PBEsol run on orthorhombic Pd-Ni-Sn compound PdNiSn2 (Pmn2_1) finished: formation enthalpy = -0.39 eV per atom
PBEsol run on PdAu (R-3m), (10-10) surface, 6.5 Å film finished: density of electronic states g(E) within roughly 0.2 eV on either side of the Fermi level = 0.964 states/eV per atom
PET-OMAD-S (machine-learned potential) run on monoclinic lithium zinc silicide (Li2ZnSi3) (Cm), In substitutional on Si (next to 3 Li and 4 Si), substituted fraction x = 1/12 finished: ΔE_sub = 0.01 eV
PBEsol run on monoclinic GeMgO3(001) slab (C2/m), d_slab = 18.7 Å finished: mean distance to the closest neighbouring atom = 1.875 angstrom, slab thickness between the outermost nuclei = 16.70 angstrom, shortest interatomic contact = 1.739 angstrom
HSE06@PBE run on zincblende AsGa(110) slab, d_slab = 16.1 Å finished: valence band maximum below the vacuum level = 5.25 eV; vs lab value: ionisation energy 5.4 eV (single crystal, (110) face, cleaved surface, photoelectric yield spectra)
r²SCAN run on tetragonal Mg3SeTe2 (I-4m2), neutral Mg monovacancy (next to 2 Se and 2 Te), 30-atom host supercell finished: mean outward displacement of first-shell atoms from the defect site = -0.299 angstrom, largest displacement magnitude among host-lattice atoms = 0.811 angstrom
MACE-MPA-0 (machine-learned potential) run on monoclinic iridium ruthenium selenide (IrRuSe4) (P2_1/c) finished: mean atomic volume = 18.3 Å³/atom
PBE0@PBE run on trigonal ClLiO6Pd (P312), neutral H interstitial, 27-atom host supercell finished: calculated energy of the lowest unoccupied state relative to the highest occupied state = 1.903 eV, total magnetic moment per cell = 0.998 μB, max. atomic spin moment ms = 0.119 μB